Calculated properties

Crystal	Symmetry	Functional	Result
Ba3Nb4O12	Im-3m	HSE06	cutoff MFP giving half of the total lattice thermal conductivity at room temperature by the BTE with the HSE06 hybrid functional 29.5 nm; HSE06-BTE ratio of four-phonon to total scattering for heat-conducting modes at room temperature 4.2 %
CdAl4As4Se (11-20)	R3m	r2SCAN	E_vac − E_VBM 5.66 eV